Calculated properties

Formula, Space group, System, Functional, Remark, Substitutional energy [eV]
Ga3Al2BAs6, P1, "zinc replacing aluminum (site 1 of 2), 1-in-4 replacement", PET-MAD-S 1.6+D3(BJ) (machine-learned potential), -, 0.9
Mg3Cd3S4Te2, P3m1, "bromine replacing tellurium (next to 3 Cd and 1 Mg), 1-in-8 replacement", HSE, doubtful: it includes the strain energy of another functional's geometry, 0.2
HfZrN, P3m1, "C substituting for N, 1 in 9", HSE, doubtful: it includes the strain energy of another functional's geometry, 1.7
6H-BaFeO3, P63/mmc, "Ir substituting for Fe (site 1 of 2), 1 in 6", LDA, doubtful: it includes the strain energy of another functional's geometry, 3.5
cubic ZrV2O7, Pa-3, "hydrogen replacing oxygen (next to 1 V), 1-in-28 replacement", HSE, -, 3.7
Ag2Sn, P-62m, "Cd substituting for Ag (13-fold site), 1 in 18", r²SCAN, -, 0.1
BaGe7P12, R-3, "tellurium replacing phosphorus (site 1 of 2), 1-in-24 replacement", MACE-MPA-0+D3(BJ) (machine-learned potential), -, 0.7
LiNbO3-type ZnSnO3, R3c, "tellurium replacing zinc, 1-in-8 replacement", GGA-PBEsol, -, 4.5
alpha-Cu3V2O8, P-1, "phosphorus replacing oxygen (site 2 of 4), 1-in-16 replacement", GGA-PBEsol, -, 2.3
Ti4Nb2CN5, C2/m, "chlorine replacing nitrogen (site 3 of 3), 1-in-15 replacement", GGA-PBEsol, -, 3.7
Hf2InC, R3m, "niobium replacing hafnium (site 1 of 2), 1-in-14 replacement", r²SCAN, -, 0.6
RbCuC2, P42/mmc, "nitrogen replacing carbon, 1-in-16 replacement", r2SCAN+rVV10, -, -0.8
Cu2GeS3, Fdd2, "phosphorus replacing sulfur (site 1 of 3), 1-in-12 replacement", AM05, doubtful: it includes the strain energy of another functional's geometry, 0.9
CuBS2, I-42d, "In substituting for B, 1 in 8", MS1, doubtful: it includes the strain energy of another functional's geometry, 0.8
RuN2, Pnnm, "cadmium replacing ruthenium, 1-in-8 replacement", MACE-MPA-0 (machine-learned potential), -, 0.8
Sr2Rh4NiSb3, C222, "platinum replacing rhodium (site 2 of 3), 1-in-12 replacement", HSE, doubtful, 0.2
tetragonal zircon BiVO4, I41/amd, "cadmium replacing vanadium, 1-in-6 replacement", HSE, doubtful: it includes the strain energy of another functional's geometry, 11.0
ZrGeO4, I41/a, "Se substituting for Ge, 1 in 4", N12, -, 4.6
ordered MoS1.25Se0.5Te0.25, -, "chlorine replacing selenium (site 2 of 2) in a sheet, 1-in-8 replacement", r²SCAN, -, 0.8
Pb3CdTe4, Cmmm, "lithium replacing lead (site 2 of 2), 1-in-12 replacement", HSE, doubtful: it includes the strain energy of another functional's geometry, -0.4
rhombohedral LaGaO3, R-3c, "Ag substituting for Ga, 1 in 8", GGA-PBEsol, -, 6.0
ordered W0.5Mo0.5SSe, Pmn21, "tantalum replacing tungsten, 1-in-4 replacement", r2SCAN+rVV10, -, -0.8
wolframite-type ScTaO4, P2/c, "cadmium replacing scandium, 1-in-4 replacement", HSE, "doubtful: the run may have ended in a false, metastable or unconverged electronic or spin state", 9.4
ordered HfSe1.5Te0.5, P3m1, "antimony replacing tellurium (site 1 of 2), 1-in-8 replacement", r²SCAN, doubtful: it includes the strain energy of another functional's geometry, 1.5